Within LAK on r2SCAN geometries, an O atom (neighbours Zn at 1.98 Å (which has 4 O), In at 2.08 Å (5 O), In at 2.13 Å (5 O), In at 2.54 Å (4 O); 3.09 Å from the defect) at an O vacancy (charge 0; the missing O was bonded to 3 In; nearest metals In at 1.9 Å, In at 2.0 Å, In at 2.1 Å, Zn at 2.9 Å and Ga at 3.4 Å) in amorphous InGaZnO4 (cooled at 3 K/ps) (remark: such values missed their lab check; a learned potential made the glass) is found to have a quadrupole coupling C_Q of ¹⁷O of -2.59 MHz and a field-gradient asymmetry η of 0.57.
Within ωB97M-V/SMD//B3LYP-D4, Si–Si bond rupture in aqueous medium with HF2⁻ as the etching species (silicon represented by the cluster Si(OH)3–SiH3) (1 further explicit water, etchant at 1 mol/L, associative path) (remark: this method missed its lab check; with so few waters the separated reactants lie too high, so the etchant seems too reactive) is found to have a Gibbs energy of the reactant complex relative to the separated reactants (25 °C) of 6.8 kJ/mol, a Gibbs energy of the first transition state relative to the separated reactants (Si-F forms, 25 °C) of 40.9 kJ/mol, a Gibbs energy of the intermediate relative to the separated reactants (adduct, 25 °C) of 21.4 kJ/mol, a Gibbs energy of the second transition state relative to the separated reactants (Si-Si breaks and 3 H transfers, 25 °C) of 48.3 kJ/mol and a Gibbs energy of the product complex relative to the separated reactants (25 °C) of -108.4 kJ/mol.
Within transition-state theory on RPBE//r2SCAN+rVV10, the reaction BH2* → BH* + H* (decomposition of an adsorbed fragment; the group's H moves to a surface Ge atom that is three or more bonds from its site, and its B atom bonds to a surface Ge atom that is two bonds from its site) at the two atoms of one dimer (Ge-BH2 and Ge-H) on clean Ge(001)-(2×1) apart from the reaction site (lateral cell area of 2.56 nm²) (remark: r2SCAN+rVV10 missed its lab check on barriers; a state with two lone dangling bonds may have a lower, spin-polarized form; the surface rearranged as it relaxed) is found to have a log10 of the rate constant of crossing the barrier in s⁻¹ (300 °C) of -2.8, a log10 of the rate constant of crossing the barrier in s⁻¹ (400 °C) of -0.4 and a log10 of the rate constant of crossing the barrier in s⁻¹ (500 °C) of 1.4.
Within PBEsol ΔSCF on r2SCAN+rVV10 geometries, an N atom (bonded to H, C and N) of intact adsorbed 1,2,4-triazole on bare Cu(111) (coverage 1.14 per nm²) (remark: not checked against measurements) is found to have a core-level N 1s binding-energy shift (relative to N bonded to H, C and N in gaseous triazole, after adding the adsorbate-free surface's work function) of -1.44 eV.
the first transition state in the aqueous cleavage of the Si-H bond of Si(OH)3-H by HF (3 further explicit waters, etchant at 1 mol/L, associative path; at this point: Si-F forms and 2 H transfers) was studied in B3LYP-D4/C-PCM, where its Si-H distance (bond to the leaving group) equals 1.477 Å, its magnitude of the imaginary frequency equals 460 cm-1, its Si-F distance (forming bond) equals 1.903 Å and its angle between the forming bond and the bond to the leaving group equals 84 degrees.
Within LDA, polar o-ZrO2 with 3.12% of the cations replaced by Sr and 1.56% of the O sites left vacant as compensation (stress-free, one Zr31SrO63 SQS, monodomain, 1 = long axis, 3 = polarization direction with fluorite as the nonpolar reference) (remark: not checked against measurements) is found to have a piezoelectric constant e33 of -1.74 C/m², a piezoelectric constant e31 of -1.01 C/m², a piezoelectric constant e32 of -1.81 C/m², a piezoelectric constant e15 of -0.15 C/m² and a piezoelectric constant e24 of 0.71 C/m².
hydrolysis of the Si–N bond in the silicon nitride cluster model Si(OH)3-NH2 by water in aqueous solution (1 further explicit water, in pure water, associative path) was studied in LC-ωPBE-D3(BJ)/SMD//B3LYP-D4 (remark: this method missed its lab check; the change with temperature is unreliable; ωB97M-V's Si-N barriers are far below those from measured etch rates), where its log10 of the Eyring rate per bond in s⁻¹ (80 °C, in pure water) equals 2.0 and its log10 of the Eyring rate per bond in s⁻¹ (160 °C, in pure water) equals 2.4.
Within HSE06, interstitial H in amorphous In-Ga oxide (In:Ga = 1:1) (mean over sites) (remark: a learned potential made the glass; not checked against measurements; in r2SCAN it would probably ionise first at some sites) is found to have a lowest single-hop barrier (charge -1, H moves among the metals) of 0.84 eV.
the dissociation of adsorbed Mo(OH)Cl4 into adsorbed MoOCl4 and H on Mo(111) was studied in harmonic transition-state theory on rev-vdW-DF2 (remark: this method missed its lab check on barriers; only an estimate, as no saddle converged; a reactant or product has no intact minimum; further bonds break past the saddle), where its log10 of the forward rate constant in s⁻¹ (200 °C) equals 0.6, its log10 of the forward rate constant in s⁻¹ (300 °C) equals 2.7 and its log10 of the forward rate constant in s⁻¹ (400 °C) equals 4.2.
An H atom (of a hydroxyl; nearest O at 0.980 and 1.85 Å; its O has Zn at 2.06 Å (which has 4 O), In at 2.23 Å (6 O), In at 2.31 Å (6 O)) at interstitial H (charge +1; as a hydroxyl; nearest metals In at 2.6 Å, Zn at 2.6 Å, In at 2.7 Å, In at 3.1 Å and In at 3.2 Å) in a-In-Zn-O (cation ratio In:Zn = 2:1) was studied in HSE06 on r2SCAN geometries (remark: such values missed their lab check, which had only other elements; a learned potential made the glass; includes a lasting rearrangement of the glass), where its quadrupole coupling C_Q of ²H equals 0.250 MHz and its field-gradient asymmetry η equals 0.01.
Within LDA, wurtzite AlN co-doped with Zn (33.3% of cation sites) and Ta (16.7% of cation sites) (σ = 0, Al24Zn16Ta8N48 SQS (one configuration), homogeneous P reversal, wurtzite → h-BN-like → inverted wurtzite) (remark: the same calculation in r2SCAN+rVV10 missed its lab check; real films switch at far lower fields) is found to have an intrinsic coercive field from the path's steepest slope (forward) of 11.0 MV/cm and an intrinsic coercive field from the path's steepest slope (backward) of 13.3 MV/cm.
An F atom (in F2S, which has no bond to the surface; bonded to S; one of 2 alike) of reacted SF6 (split into F2S (with no bond to the surface) and 4 × F (on Ti)) on clean TiN(100) (adsorbate coverage of 0.86 per nm²) was studied in PBEsol ΔSCF on r2SCAN+rVV10 geometries (remark: not checked against measurements; other products may be lower; a charge-transfer final state, so the main line may lie higher), where its core-level F 1s binding-energy shift (relative to F bonded to S in gaseous SF6, after adding the adsorbate-free surface's work function) equals -5.86 eV.